DFT results

Compound; Symmetry; Method; Remark; Result
AgAuSn; #216; SevenNet-0 (machine-learned potential); -; "G_VRH 1.68 GPa; Young's modulus (Voigt–Reuss–Hill average) 4.99 GPa; elastic stiffness constant C11 67.96 GPa; elastic stiffness constant C12 66.67 GPa; elastic stiffness constant C44 3.11 GPa; ν_H 0.488"
Pb₃HgSeTe₃; #38; PET-OMAD-S (machine-learned potential); -; "G_VRH 13.17 GPa; Young's modulus (Voigt–Reuss–Hill average) 33.77 GPa; ν_H 0.282; polycrystalline longitudinal sound velocity 2.278 km s⁻¹; transverse sound velocity v_t of the polycrystalline aggregate 1.255 km s⁻¹; Debye temperature derived from elastic moduli 131.3 K"
Hg₃Se₂Te; #5; PET-OMat-S+D3(BJ) (machine-learned potential); -; "G_VRH 13.54 GPa; Young's modulus (Voigt–Reuss–Hill average) 35.20 GPa; ν_H 0.300; polycrystalline longitudinal sound velocity 2.306 km s⁻¹; transverse sound velocity v_t of the polycrystalline aggregate 1.233 km s⁻¹; Debye temperature derived from elastic moduli 135.7 K"
Bi3SbSi2O10; P1; r2SCAN meta-GGA; doubtful: the cell is unstable against strain in DFT; "G_VRH 49.45 GPa; Young's modulus (Voigt–Reuss–Hill average) 118.5 GPa; ν_H 0.198; polycrystalline longitudinal sound velocity 4.282 km s⁻¹; transverse sound velocity v_t of the polycrystalline aggregate 2.627 km s⁻¹; Debye temperature derived from elastic moduli 358.4 K"
HfZnNi; I4mm; PET-OMat-S (machine-learned potential); -; "G_VRH 33.95 GPa; Young's modulus (Voigt–Reuss–Hill average) 93.61 GPa; elastic stiffness constant C11 144.3 GPa; elastic stiffness constant C12 114.0 GPa; elastic stiffness constant C13 121.6 GPa; elastic stiffness constant C33 161.6 GPa"
NbTaB₂; #26; PET-OMat-S (machine-learned potential); -; "G_VRH 198.8 GPa; Young's modulus (Voigt–Reuss–Hill average) 479.5 GPa; ν_H 0.206; polycrystalline longitudinal sound velocity 7.082 km s⁻¹; transverse sound velocity v_t of the polycrystalline aggregate 4.311 km s⁻¹; Debye temperature derived from elastic moduli 628.8 K"
TaMoRhPt; #47; PET-OMat-S (machine-learned potential); -; "G_VRH 115.9 GPa; Young's modulus (Voigt–Reuss–Hill average) 299.9 GPa; ν_H 0.294; polycrystalline longitudinal sound velocity 5.086 km s⁻¹; transverse sound velocity v_t of the polycrystalline aggregate 2.748 km s⁻¹; Debye temperature derived from elastic moduli 365.9 K"
NbRuIrCu; Pmmm; MACE-MPA-0 (machine-learned potential); -; "G_VRH 109.3 GPa; Young's modulus (Voigt–Reuss–Hill average) 291.1 GPa; ν_H 0.332; polycrystalline longitudinal sound velocity 5.786 km s⁻¹; transverse sound velocity v_t of the polycrystalline aggregate 2.904 km s⁻¹; Debye temperature derived from elastic moduli 398.5 K"
BaIrAsO₆; #149; DFT-LDA; -; "G_VRH 43.75 GPa; Young's modulus (Voigt–Reuss–Hill average) 116.6 GPa; elastic stiffness constant C11 230.7 GPa; elastic stiffness constant C12 127.9 GPa; elastic stiffness constant C13 67.34 GPa; elastic stiffness constant C33 130.2 GPa"
Be₂Si₂Bi₃Sb; #5; DFT (PBEsol); -; "G_VRH 34.08 GPa; Young's modulus (Voigt–Reuss–Hill average) 84.48 GPa; maximum phonon frequency at Γ (simulation cell) 488.0 cm-1; energy of mixing ΔE_mix (reference states: BeSiSb₂ and BeSiBi₂, both in space group I-42d) 0.893 meV per atom; ν_H 0.239; polycrystalline longitudinal sound velocity 3.896 km s⁻¹"
CuMg2AlS4; I-4; DFT (PBEsol); -; "G_VRH 24.44 GPa; Young's modulus (Voigt–Reuss–Hill average) 65.83 GPa; elastic stiffness constant C11 92.50 GPa; elastic stiffness constant C12 61.64 GPa; elastic stiffness constant C13 62.03 GPa"
Ga₃AlBAs₅; #160; DFT (PBEsol); -; "G_VRH 45.54 GPa; Young's modulus (Voigt–Reuss–Hill average) 114.0 GPa; elastic stiffness constant C11 136.8 GPa; elastic stiffness constant C12 46.38 GPa; elastic stiffness constant C13 38.63 GPa; elastic stiffness constant C33 171.1 GPa"
BiSAt; #11; rVV10; -; "G_VRH 6.49 GPa; Young's modulus (Voigt–Reuss–Hill average) 17.43 GPa; ν_H 0.344; polycrystalline longitudinal sound velocity 1.998 km s⁻¹; transverse sound velocity v_t of the polycrystalline aggregate 0.975 km s⁻¹"
Cu₂CdSiSe₃Te; #8; PET-OMat-S (machine-learned potential); -; "G_VRH 22.43 GPa; Young's modulus (Voigt–Reuss–Hill average) 59.32 GPa; ν_H 0.323; polycrystalline longitudinal sound velocity 3.989 km s⁻¹; transverse sound velocity v_t of the polycrystalline aggregate 2.042 km s⁻¹; Debye temperature derived from elastic moduli 234.8 K"
ZnNi₂In; #194; SevenNet-0 (machine-learned potential); -; "G_VRH 32.16 GPa; Young's modulus (Voigt–Reuss–Hill average) 88.61 GPa; elastic stiffness constant C11 171.1 GPa; elastic stiffness constant C12 111.9 GPa; elastic stiffness constant C13 91.61 GPa; elastic stiffness constant C33 157.5 GPa"
Mg₃HgS₄; #215; DFT (PBEsol); -; "G_VRH 17.43 GPa; Young's modulus (Voigt–Reuss–Hill average) 47.56 GPa; elastic stiffness constant C11 71.26 GPa; elastic stiffness constant C12 52.29 GPa; elastic stiffness constant C44 26.16 GPa"
chalcopyrite magnesium germanium arsenide; -; DFT (PBEsol); -; "G_VRH 24.84 GPa; Young's modulus (Voigt–Reuss–Hill average) 65.09 GPa; elastic stiffness constant C11 85.75 GPa; elastic stiffness constant C12 43.83 GPa; elastic stiffness constant C13 47.70 GPa"
RbSnSb; #160; PET-MAD-S 1.6 (machine-learned potential); -; "G_VRH 16.25 GPa; Young's modulus (Voigt–Reuss–Hill average) 39.66 GPa; elastic stiffness constant C11 44.46 GPa; elastic stiffness constant C12 11.46 GPa; elastic stiffness constant C13 13.96 GPa; elastic stiffness constant C33 45.15 GPa"
BaB₂PbO₆; #148; MACE-MPA-0 (machine-learned potential); -; "G_VRH 30.85 GPa; Young's modulus (Voigt–Reuss–Hill average) 82.38 GPa; elastic stiffness constant C11 162.6 GPa; elastic stiffness constant C12 65.63 GPa; elastic stiffness constant C13 58.03 GPa; elastic stiffness constant C33 93.78 GPa"
Cu7P; Fm-3m; PET-MAD-S 1.6 (machine-learned potential); -; "G_VRH 47.16 GPa; Young's modulus (Voigt–Reuss–Hill average) 127.5 GPa; elastic stiffness constant C11 176.1 GPa; elastic stiffness constant C12 126.0 GPa; elastic stiffness constant C44 72.00 GPa; ν_H 0.351"
Al₂SeSI₂; #2; BEEF-vdW; -; "G_VRH 3.79 GPa; Young's modulus (Voigt–Reuss–Hill average) 9.81 GPa; ν_H 0.294"
Ni₂CuAl; #139; MACE-MPA-0 (machine-learned potential); -; "G_VRH 70.48 GPa; Young's modulus (Voigt–Reuss–Hill average) 184.9 GPa; total energy with respect to the P4/mmm structure 8.01 meV per atom; ν_H 0.312; polycrystalline longitudinal sound velocity 5.904 km s⁻¹; transverse sound velocity v_t of the polycrystalline aggregate 3.088 km s⁻¹"
ilmenite-type magnesium metastannate; #148; PET-OMAD-S (machine-learned potential); -; "G_VRH 76.28 GPa; Young's modulus (Voigt–Reuss–Hill average) 195.4 GPa; elastic stiffness constant C11 282.7 GPa; elastic stiffness constant C12 122.1 GPa; elastic stiffness constant C13 83.12 GPa; elastic stiffness constant C33 215.4 GPa"
In₃GaN₄; #8; PET-OMAD-S (machine-learned potential); -; "G_VRH 58.07 GPa; Young's modulus (Voigt–Reuss–Hill average) 152.8 GPa; maximum phonon frequency at Γ (simulation cell) 595.7 cm-1; energy of mixing ΔE_mix (reference states: InN and GaN, both in space group P63mc) 39.92 meV per atom; ν_H 0.316; Vickers hardness predicted by an empirical model 8.769 GPa"